First-principles data

Calculations on monoclinic Ba1 Cl5 Gd1 (C2/c, #15) with r2SCAN+rVV10 yield an E_f of -2.85 eV/atom.
With r2SCAN+rVV10, we obtain for monoclinic titanium tetranitrate (P21/c, #14) an E_f of -0.81 eV/atom.